Tl [Im-3m], (100) surface, ending in Tl over Tl
functional: r²SCAN
surface energy per unit area: 0.4 J/m^2
measured: Tl (phase not stated): mean surface energy 0.562 J/m² (525 to 559 K)

Ca2PdPtZn [Imm2], (110) surface, ending in half a plane of Zn over Ca
functional: r²SCAN
E$_{vac}$ − E$_F$: 2.9 eV

(110) cubic Ba$_2$CaRuO$_6$ surface [Fm$\bar{3}$m, cubic], terminated by 2 O, with Ba$_2$CaRuO$_2$ beneath
functional: r²SCAN
surface energy per unit area: 1.0 J/m^2

(111) B2 rhodium aluminide surface [Pm$\bar{3}$m, cubic], terminated by half a layer of Rh, with Al beneath
functional: r²SCAN
surface energy per unit area: 2.4 J/m^2